First-principles data

Q: What does DFT (r2SCAN) give for the praseodymium gold silicide Pr$_3$Au$_4$Si$_4$ (Immm)?
A: The atomic volume is 21 Å^3/atom.

Task: estimate the r2SCAN+rVV10 result for Ca$_2$CuGa intermetallic (P2$_1$/m).
Answer: atomic volume 25 Å^3/atom

Q: What does DFT-PBEsol give for Y4Se3S2 (C2/m)?
A: The atomic volume is 25 Å^3/atom.

Task: estimate the DFT (r2SCAN) result for Ti$_5$Rh$_6$Cu intermetallic (Immm).
Answer: atomic volume 14 Å^3/atom